First-principles data

compound; case; method; mixing enthalpy ΔH_mix with respect to AsSbCl3I3 and AsSbBr3I3 in the same 2D structure [meV per atom]
AsSbBrCl2I3; sheet; SevenNet-l3i5 (machine-learned potential); 0.514